DFT results

## La$_{2}$Pd$_{2}$ZnSn in Pc, #7, under biaxial strain of +1.2% in the (100) plane
r2SCAN meta-GGA results
calculated band gap: 0.00 eV

## BaCaVO$_{4}$ in I4mm, #107, under biaxial strain of -1.5% in the (100) plane
DFT (PBEsol) results
net moment: 0.12 μB/atom

## HfZrSnSe$_{6}$, 2D slab, in-plane strain: +4.5%, biaxial
DFT (PBEsol) results
electron affinity: 5.49 eV

## Pb$_{2}$CuS$_{3}$ in P$\bar{6}$, #174
PET-OMat-S (machine-learned potential) results
remark: without LO-TO splitting
top optical phonon: 298 cm-1

## ordered Ge$_{0.25}$Si$_{0.75}$ in Imm2, #44, under biaxial strain of +1.5% in the (010) plane
GFN1-xTB (tight binding) results
volume: 23.1 Å³/atom

## WTaSe$_{2}$Te$_{2}$ in P3m1, #156
DFT (PBEsol) results
remark: doubtful: it includes the strain energy of another functional's geometry
energy of formation: -0.41 eV/atom

## ZrTi4Nb3N8 in R3m
PET-OMAD-S (machine-learned potential) results
volume: 10.1 Å³/atom

## Ga$_{3}$As$_{3}$H$_{2}$, 2D slab
HSE06@PBE results
calculated band gap: 1.52 eV

## ordered Sn$_{0.5}$Si$_{0.5}$O$_{2}$ in C2, #5
DFT (PBEsol) results
volume: 18.1 Å³/atom

## Y2ZnCrO6 in P21/c
PBE+U results
largest spin moment on one atom: 2.090 μB

## ScBP2 in C2/m
DFT (PBE) results
density of states within about 0.2 eV of the Fermi level: 0.281 states/eV per atom

## Hg2SeTe in P-4m2
Stillinger-Weber (force field) results
elastic constant C44: 19.80 GPa
Poisson's ratio (Hill average): 0.345
longitudinal speed of sound in a polycrystal: 2.881 km/s
transverse speed of sound in a polycrystal: 1.403 km/s
elastic Debye temperature: 149.6 K

## SnPbS$_{2}$ in P4/nmm, #129
r2SCAN meta-GGA results
volume: 26.3 Å³/atom

## CdSnO$_{2}$ in P4/nmm, #129, at p = 0.5 GPa
PBE+D3(BJ) results
hole mass (harmonic mean over directions): 0.765 m_e

## BiAlO$_{3}$ in R3m, #160, at p = 5 GPa
DFT (PBE) results
volume: 11.0 Å³/atom

## TiNiSi$_{4}$ in Amm2, #38, at p = 4 GPa
DFT (PBE) results
density of states within about 0.2 eV of the Fermi level: 0.558 states/eV per atom